{"formula": "ordered Mg0.125Zn0.875Se", "sg": "F-43m", "case": "arsenic replacing magnesium, alloy with ordered site occupancies", "xc": "HSE06", "ZPL (h⁺ capture at q = 0) [eV]": 1.87, "lattice relaxation energy for hole capture by the 0 charge state [eV]": 0.86, "average phonon energy ⟨ħω⟩ for hole trapping at a defect of charge 0 [meV]": 13, "S (Huang–Rhys, lower bound) for h⁺ capture at q = 0": 66.5, "classical barrier for nonradiative hole capture in charge state 0 [eV]": 0.30, "peak emission energy Eem for hole capture at charge 0 (if radiative) [eV]": 1.01}
{"formula": "ordered Ga0.125Al0.875N", "sg": "Cm", "case": "strontium replacing aluminum, ordered-alloy cell, site 2a, N coordination number 4, mean interatomic distance to these N atoms 1.90 Å", "xc": "HSE06", "remark": "a lower state may be missing; not checked against measurements", "ZPL energy for electron capture by the 0 charge state [eV]": 3.90, "structural relaxation energy after a defect of charge 0 captures an electron [eV]": 0.82, "mean phonon energy ħω for electron capture at q = 0 [meV]": 68, "lower bound on the electron–phonon coupling strength (Huang–Rhys S) for electron capture at defect charge 0": 12.1, "classical barrier for nonradiative electron capture in the 0 charge state [eV]": 2.88, "emission peak energy for radiative electron capture in charge state 0 [eV]": 3.08}
{"formula": "Si2CN4", "sg": "Aea2", "case": "nickel interstitial defect", "xc": "HSE06", "remark": "a lower state may be missing; this method missed its lab check on levels", "ZPL (h⁺ capture at q = 0) [eV]": 3.31, "lattice relaxation energy for hole capture by the 0 charge state [eV]": 1.76, "average phonon energy ⟨ħω⟩ for hole trapping at a defect of charge 0 [meV]": 75, "classical barrier for nonradiative hole capture in charge state 0 [eV]": 0.34, "peak emission energy Eem for hole capture at charge 0 (if radiative) [eV]": 1.55, "emission FWHM at 300 K for hole capture in charge state 0 [eV]": 0.91}
{"formula": "InAlP2", "sg": "P-4m2", "case": "Zr on In's site", "xc": "r²SCAN with HSE06 band edges + a polaron self-interaction correction", "remark": "this method missed its lab check on levels", "ZPL (h⁺ capture at q = 0) [eV]": 1.43, "lattice relaxation energy for hole capture by the 0 charge state [eV]": 0.15, "average phonon energy ⟨ħω⟩ for hole trapping at a defect of charge 0 [meV]": 40, "S (Huang–Rhys, lower bound) for h⁺ capture at q = 0": 3.6, "classical barrier for nonradiative hole capture in charge state 0 [eV]": 2.80, "emission FWHM at 300 K for hole capture in charge state 0 [eV]": 0.22}
{"formula": "MgZn3Se4", "sg": "P-43m", "case": "interstitial Au, an ordered alloy", "xc": "DD-RSH-CAM", "remark": "a lower state may be missing; a charge may not be stable; this method missed its lab check on levels", "ZPL (h⁺ capture at q = 0) [eV]": 2.90, "lattice relaxation energy for hole capture by the 0 charge state [eV]": 0.52, "peak emission energy Eem for hole capture at charge 0 (if radiative) [eV]": 2.39, "emission FWHM at 300 K for hole capture in charge state 0 [eV]": 0.40}
{"formula": "cristobalite-like GeSe2", "sg": "I-42d", "case": "nickel replacing germanium", "xc": "r²SCAN+rVV10 with HSE06 band edges", "remark": "this method missed its lab check on levels", "ZPL (h⁺ capture at q = -2) [eV]": 1.54, "lattice relaxation energy for hole capture by the -2 charge state [eV]": 0.27, "average phonon energy ⟨ħω⟩ for hole trapping at a defect of charge -2 [meV]": 21, "S (Huang–Rhys, lower bound) for h⁺ capture at q = -2": 12.6, "classical barrier for nonradiative hole capture in charge state -2 [eV]": 1.51, "emission FWHM at 300 K for hole capture in charge state -2 [eV]": 0.29}
{"formula": "ordered Ga0.75Al0.25P", "sg": "P-43m", "case": "antimony replacing aluminum, alloy with ordered site occupancies", "xc": "r²SCAN with HSE06 band edges", "ZPL energy for electron capture by the +2 charge state [eV]": 1.18, "structural relaxation energy after a defect of charge +2 captures an electron [eV]": 0.22, "mean phonon energy ħω for electron capture at q = +2 [meV]": 37, "lower bound on the electron–phonon coupling strength (Huang–Rhys S) for electron capture at defect charge +2": 6.0, "classical barrier for nonradiative electron capture in the +2 charge state [eV]": 1.03, "emission bandwidth at 300 K for electron capture by a center of charge +2 [eV]": 0.27}
{"formula": "ordered Mg0.75Cd0.25Te", "sg": "P-43m", "case": "hafnium replacing magnesium, alloy with ordered site occupancies", "xc": "DD-RSH-CAM", "ZPL energy for electron capture by the +2 charge state [eV]": 1.70, "structural relaxation energy after a defect of charge +2 captures an electron [eV]": 0.24, "mean phonon energy ħω for electron capture at q = +2 [meV]": 22, "lower bound on the electron–phonon coupling strength (Huang–Rhys S) for electron capture at defect charge +2": 10.6, "classical barrier for nonradiative electron capture in the +2 charge state [eV]": 2.25, "emission peak energy for radiative electron capture in charge state +2 [eV]": 1.46}
{"formula": "zinc-blende CdS", "case": "vanadium replacing cadmium", "xc": "HSE06", "remark": "this method missed its lab check on levels", "ZPL (h⁺ capture at q = 0) [eV]": 1.77, "lattice relaxation energy for hole capture by the 0 charge state [eV]": 0.54, "average phonon energy ⟨ħω⟩ for hole trapping at a defect of charge 0 [meV]": 33, "S (Huang–Rhys, lower bound) for h⁺ capture at q = 0": 16.1, "classical barrier for nonradiative hole capture in charge state 0 [eV]": 0.71, "peak emission energy Eem for hole capture at charge 0 (if radiative) [eV]": 1.24}
{"formula": "ordered In0.25Al0.75As", "sg": "P-43m", "case": "copper replacing indium, alloy with ordered site occupancies", "xc": "r²SCAN with HSE06 band edges + a polaron self-interaction correction", "remark": "this method missed its lab check on levels", "ZPL energy for electron capture by the -1 charge state [eV]": 0.93, "structural relaxation energy after a defect of charge -1 captures an electron [eV]": 0.17, "mean phonon energy ħω for electron capture at q = -1 [meV]": 29, "lower bound on the electron–phonon coupling strength (Huang–Rhys S) for electron capture at defect charge -1": 5.8, "classical barrier for nonradiative electron capture in the -1 charge state [eV]": 0.88, "emission bandwidth at 300 K for electron capture by a center of charge -1 [eV]": 0.23}
{"formula": "B4C", "sg": "Cm", "case": "platinum interstitial defect", "xc": "r²SCAN with HSE06 band edges", "remark": "a lower state may be missing", "ZPL energy for electron capture by the +1 charge state [eV]": 2.76, "structural relaxation energy after a defect of charge +1 captures an electron [eV]": 0.29, "mean phonon energy ħω for electron capture at q = +1 [meV]": 66, "lower bound on the electron–phonon coupling strength (Huang–Rhys S) for electron capture at defect charge +1": 4.4, "classical barrier for nonradiative electron capture in the +1 charge state [eV]": 5.22, "emission bandwidth at 300 K for electron capture by a center of charge +1 [eV]": 0.35}
{"formula": "GaAlSb2", "sg": "P-4m2", "case": "Ru on Ga's site, an ordered alloy", "xc": "HSE06", "ZPL energy for electron capture by the +1 charge state [eV]": 0.69, "structural relaxation energy after a defect of charge +1 captures an electron [eV]": 0.16, "mean phonon energy ħω for electron capture at q = +1 [meV]": 18, "lower bound on the electron–phonon coupling strength (Huang–Rhys S) for electron capture at defect charge +1": 8.8, "classical barrier for nonradiative electron capture in the +1 charge state [eV]": 0.44, "emission peak energy for radiative electron capture in charge state +1 [eV]": 0.53}
{"formula": "zircon-type ZrSiO4", "case": "manganese replacing silicon", "xc": "DD-RSH-CAM", "remark": "this method missed its lab check on levels", "ZPL (h⁺ capture at q = -2) [eV]": 4.70, "lattice relaxation energy for hole capture by the -2 charge state [eV]": 1.52, "average phonon energy ⟨ħω⟩ for hole trapping at a defect of charge -2 [meV]": 87, "S (Huang–Rhys, lower bound) for h⁺ capture at q = -2": 17.4, "classical barrier for nonradiative hole capture in charge state -2 [eV]": 1.66, "peak emission energy Eem for hole capture at charge -2 (if radiative) [eV]": 3.18}
{"formula": "zircon-type HfSiO4", "case": "cobalt interstitial defect", "xc": "r²SCAN with HSE06 band edges", "remark": "a lower state may be missing", "ZPL energy for electron capture by the +2 charge state [eV]": 4.41, "structural relaxation energy after a defect of charge +2 captures an electron [eV]": 1.08, "mean phonon energy ħω for electron capture at q = +2 [meV]": 69, "lower bound on the electron–phonon coupling strength (Huang–Rhys S) for electron capture at defect charge +2": 15.5, "classical barrier for nonradiative electron capture in the +2 charge state [eV]": 2.57, "emission bandwidth at 300 K for electron capture by a center of charge +2 [eV]": 0.69}
{"formula": "zinc-blende ZnS", "sg": "F-43m", "case": "indium replacing zinc", "xc": "DD-RSH-CAM", "remark": "a lower state may be missing; a charge may not be stable; this method missed its lab check on levels", "ZPL (h⁺ capture at q = 0) [eV]": 3.70, "lattice relaxation energy for hole capture by the 0 charge state [eV]": 0.94, "average phonon energy ⟨ħω⟩ for hole trapping at a defect of charge 0 [meV]": 31, "S (Huang–Rhys, lower bound) for h⁺ capture at q = 0": 30.6, "classical barrier for nonradiative hole capture in charge state 0 [eV]": 2.02, "peak emission energy Eem for hole capture at charge 0 (if radiative) [eV]": 2.76}